Calculated properties

[r²SCAN] TaCuBa2S6 (space group P-3m1): D(E_F) with spin-orbit interaction = 0.29 per eV per atom
[r²SCAN] RuV3Ta2 (space group R-3m): D(E_F) with spin-orbit interaction = 0.70 per eV per atom, E_coh with spin-orbit coupling = 6.16 eV atom⁻¹